Simulation summary

compound & space group & functional & remark & GeSe2–GeS2 mixing energy (Fdd2 endmembers as reference) [meV/atom] \\
\hline
triclinic Ge2SeS3 & P1 & DFT (r2SCAN) & doubtful: it includes the strain energy of another functional's geometry & 2.486 \\